We ran r²SCAN on an aluminum atom occupying a tin lattice site (Al_Sn) in rutile tin(IV) oxide [P4_2/mnm, tetragonal] (charge -1, atom: O with 1 Al at 1.95 Å and 2 Sn at 2.04 to 2.06 Å, 2.0 Å from the defect) and found that its O Bader charge q (ground state) is -1.37 e and its O Bader charge variation ΔQ with respect to the perfect lattice is -0.08 e.
When substitutional Co on the Ru site at the Σ3 (111)[1-10] symmetric tilt grain boundary of CsCl-type RuAl (lowest-energy site, one solute atom per 0.62 nm²) is calculated with r²SCAN, the nearest Ru neighbour distance from the Co solute is 2.31 angstrom, the nearest Al neighbour distance from the Co solute is 2.51 angstrom, the Bader charge of the cobalt solute is -1.27 e, the Hirshfeld magnetic moment of the Co solute is 1.11 μB and the Voronoi volume VV of solute Co is 12.8 Å3.
When an yttrium-site vacancy (V_Y) in cubic yttrium sesquioxide [Ia-3, cubic] (charge 0, spin 1/2, on the Y site with 6 O at a mean 2.28 Å, about C2 symmetry, nucleus: Y with 6 O at 2.16 to 2.57 Å, 2.57 Å from the atom with the most spin, mean of 2 alike) is calculated with PBEsol on HSE06 geometries (remark: the isotropic part lacks core polarization), the isotropic HFCC of ⁸⁹Y is 1.35 MHz and the anisotropic ⁸⁹Y hyperfine parameter b (A∥ = a + 2b) is -0.23 MHz.
We ran r2SCAN+rVV10 on the ligand transfer F* + SOCl2 → Cl* + SOFCl, which hands Cl to a top Si atom (originally bonded to 3 O and 1 F) on F-covered α-cristobalite SiO2(101), 4.9 F per nm² (1.63 nm² supercell) and found that its Bader charge of the reacting Si atom in the activated complex is 3.31 e, its Bader charge of the reacting F atom in the activated complex is -0.76 e, its Bader charge of the reacting S atom in the activated complex is 1.94 e and its Bader charge of the reacting Cl atom in the activated complex is -0.70 e.